Calculated properties

With optB88-vdW, we obtain for ordered GaSe0.5S0.5 in P3m1 (-1.5% biaxial strain parallel to (0001)) (remark: doubtful) an electron band mass of 0.40 m_e.
Calculations on InBP2 in P3m1 with LDA yield a computed VBM–CBM gap of 0.0 eV.
Calculations on ordered SrHf0.5Zr0.5O3 in Amm2 with r²SCAN (remark: doubtful) yield a harmonic average of the effective mass of holes over crystal directions of 1.476 m_e.
Calculations on PbGe in P63mc with SevenNet-l3i5 (machine-learned potential) yield an elastic tensor component C44 of 4.37 GPa, a νH of 0.441, a polycrystalline longitudinal sound velocity of 2.366 km s⁻¹, a transverse acoustic velocity vT in polycrystalline form of 0.770 km s⁻¹ and a Debye temperature from elastic constants of 81.08 K.